Calculated properties

Task: estimate the HSE06 result for a MgSn4Te5(11-20) slab (R-3m) (4.4 Å film).
Answer: computed band gap 1.78 eV

Task: estimate the HSE06 result for Co3Mo4NiRh8 (Cm).
Answer: computed band gap 0.00 eV

Task: estimate the vdW-DF2 result for GaAl4N2P3 (Cm).
Answer: computed band gap 0.00 eV

Task: estimate the HSE06 result for an AuPSr(001) slab (P213) (9.8 Å film).
Answer: computed band gap 0.62 eV

Task: estimate the LDA result for CoNiPd2 (R3m).
Answer: computed band gap 0.00 eV

Task: estimate the HSE06 result for an In4Rh(001) slab (P4/mmm) (6.0 Å film).
Answer: computed band gap 0.00 eV

Q: What does PBE0 give for CaCl2Cs2I2 (I4/mmm)?
A: The computed band gap is 6.06 eV.

Task: estimate the HSE06 result for the (10-10) surface of Fe2PtNi (R-3m) (4.5 Å film).
Answer: computed band gap 0.00 eV

Task: estimate the HSE06 result for an Al2Ga2N3P(11-20) slab (R3m) (8.2 Å film).
Answer: computed band gap 1.47 eV

Q: What does r²SCAN+rVV10 give for the (100) surface of InMnF3 (Ama2) (6.1 Å film) (remark: not the ground state)?
A: The computed band gap is 2.40 eV.

Q: What does r2SCAN give for Sc2Zn2Zr3 (R3m)?
A: The computed band gap is 0.00 eV.

Q: What does EV93 give for Al2Bi5Ga4P (R3)?
A: The computed band gap is 0.00 eV.

Task: estimate the HSEsol result for the (010) surface of BaBi2O6 (Fddd) (6.1 Å film).
Answer: computed band gap 2.78 eV
Experiment gives bulk BaBi2O6 (P-31m) an optical gap of 2.6 eV (diffuse reflectance).

Task: estimate the HSE06 result for cubic I6PdRb2.
Answer: computed band gap 0.57 eV

Q: What does HSE12s give for Pd2CuSn4 (C2/m)?
A: The computed band gap is 0.00 eV.

Task: estimate the HISS result for an AgCu5Pt4(101) slab (P4/mmm) (5.4 Å film).
Answer: computed band gap 0.00 eV

Q: What does HSE06 give for a NSc2Sn2Ti2(001) slab (I4/mmm) (14.7 Å film)?
A: The computed band gap is 0.00 eV.

Task: estimate the LDA result for an AsRuSe(001) slab (P21/c) (11.3 Å film).
Answer: computed band gap 0.00 eV

Task: estimate the revTPSS result for PdSrTe3Zr (P21/m).
Answer: computed band gap 0.00 eV

Q: What does HISS give for an AgAuTa(110) slab (P4/nmm) (4.0 Å film)?
A: The computed band gap is 0.00 eV.

Q: What does PBEsol give for Cl2IK (P63/mmc)?
A: The computed band gap is 1.99 eV.

Q: What does HSE12 give for NO3Sc3 (P21/m)?
A: The computed band gap is 2.85 eV.

Q: What does mBJ give for cubic S2Ti (Fd-3m)?
A: The computed band gap is 0.21 eV.
As measured, S2Ti (C6, P-3m1) has an optical gap of 0.7 eV (298 K, Ti1+xS2, x near 0).

Q: What does mTASK give for Rb2Ag2CdHgSe4 (C222)?
A: The computed band gap is 1.48 eV.

Q: What does HSE06 give for an Al2C2CrNb3(11-20) slab (P3m1) (4.6 Å film)?
A: The computed band gap is 0.00 eV.

Task: estimate the HSE03 result for TaW6 (I4/mmm).
Answer: computed band gap 0.00 eV

Q: What does HSEsol give for the (11-20) surface of Nb2W3Mo4 (P-3m1) (8.9 Å film)?
A: The computed band gap is 0.00 eV.

Task: estimate the HSE06 result for Cu2MgPd3 (P-3m1).
Answer: computed band gap 0.00 eV

Q: What does PBEsol+DMFT give for NbSe2Cl2 (P-1)?
A: The computed band gap is 1.24 eV.

Q: What does PBEsol give for the (100) surface of YFe4Si2 (P42/mnm) (7.0 Å film)?
A: The computed band gap is 0.00 eV.

Task: estimate the PBEsol result for a CsSb2TlZn2(11-20) slab (P-3m1) (6.8 Å film).
Answer: computed band gap 0.30 eV

Q: What does AM05 give for Li3CuAgO4 (Cm)?
A: The computed band gap is 0.00 eV.